Computed values

Hf₃Zr₉O₄ (101̄4) surface in R32 by r2SCAN => surface energy per unit area 2.06 J m-2
Li₃Ru₂IrAl₆ (101̄2) surface in P3̄m1 by r2SCAN => surface energy per unit area 1.44 J m-2
sodium yttrium sulfide (NaYS₂) in R3̄m, (0001) slab by r2SCAN+rVV10 => surface energy per unit area 0.68 J m-2
ZnAu₂O₄ (001) surface in Fddd by r2SCAN (remark: may be polar) => surface energy per unit area 1.12 J m-2
Cs₇Sr₄Ta₆O₂₀ (001) surface in I4/mmm by r2SCAN+rVV10 => surface energy per unit area 0.10 J m-2
LiTi₉Ta₄NS₂₅ (0001) surface in P3 by r2SCAN => surface energy per unit area 0.08 J m-2
Ca₂LaReO₄(PO₄)₂ (110) surface in I4₁/amd by r2SCAN => surface energy per unit area 0.63 J m-2
CuMnSe2 in I-42d, (213) surface by r2SCAN => surface energy per unit area 0.49 J m-2
ScTiRh₂SbTe (111) surface in P4̄m2 by r2SCAN => surface energy per unit area 1.48 J m-2
GaSn2Bi in I-42d, (114) surface by RPBE => surface energy per unit area 0.33 J m-2
UCo₂B₂ (110) surface in I4/mmm, spin polarisation off by PBEsol => surface energy per unit area 2.66 J m-2
Zn₄TeO₇ (110) surface in F4̄3m by r2SCAN => surface energy per unit area 0.83 J m-2
Ni₂₃Ge₆Se₄ (010) surface in C222, spin polarisation off by r2SCAN => surface energy per unit area 0.17 J m-2
LaNi₂Rh₃ (202̄1) surface in P6/mmm, spin polarisation off by r2SCAN => surface energy per unit area 1.94 J m-2
CsIr₂P₂ (001) surface in I4/mmm, alternative slab cut by r2SCAN+rVV10 => surface energy per unit area 0.76 J m-2
RbPb₂₆Se₂₆F (110) surface in I4mm by r2SCAN => surface energy per unit area 0.20 J m-2
Zn2PtO4 in Cm, (010) surface by r2SCAN => surface energy per unit area 1.79 J m-2
Y₃Ni₂RhSb₃ (010) surface in Imm2, spin polarisation off by PBEsol => surface energy per unit area 1.32 J m-2
Ca₃SbO (210) surface in Pm3̄m by r2SCAN+rVV10 => surface energy per unit area 0.49 J m-2
B-gadolinium(III) oxide (401) surface by r2SCAN+rVV10 => surface energy per unit area 1.17 J m-2
Li₃Ti₃Ta₅Ir₈Si₈ (100) surface in Amm2 by r2SCAN => surface energy per unit area 2.45 J m-2
Pb11In6SnTe12I6 in Cm, (100) surface by r2SCAN+rVV10 => surface energy per unit area 0.22 J m-2
Cs₂Rh₂Cu₄As₅ (001) surface in I4/mmm by r2SCAN => surface energy per unit area 0.34 J m-2
Ru2VGa in Fm-3m, (311) surface by r2SCAN => surface energy per unit area 3.06 J m-2
BiNiSe (010) surface in Pmn2₁ by r2SCAN+rVV10 => surface energy per unit area 0.68 J m-2
CaScHf2N4 in Imma, (110) surface by r2SCAN => surface energy per unit area 1.31 J m-2
Rh₅Bi₈ (100) surface in P1̄ by r2SCAN+rVV10 => surface energy per unit area 0.69 J m-2
K₄Y₅Bi₄Se₂ (0001) surface in P3̄m1 by r2SCAN+rVV10 => surface energy per unit area 0.19 J m-2
Ba₃Pt₇Au₈ (110) surface in Cmmm by r2SCAN => surface energy per unit area 1.16 J m-2
LiPrO₂ (102) surface in P2₁/c by r2SCAN => surface energy per unit area 0.94 J m-2
CaCu5-type lanthanum pentanickel (101̄1) surface in P6/mmm by r2SCAN => surface energy per unit area 1.93 J m-2
lithium chromate (Li₂CrO₄) in R3̄, (011̄2) slab, spin polarisation off by r2SCAN => surface energy per unit area 0.45 J m-2